Computed values

We ran DFT-LDA on a neutral missing Ga atom (v_Ga) (site 2 of 2) in Ga3AlN4 (No. 121) (32-atom cell) (remark: doubtful: the moment doesn't fit the electron count, so bands are partly filled on this k-mesh) and found that its total spin moment per cell is 0.867 μ_B and its largest local magnetic moment (spin contribution) is 0.207 μ_B.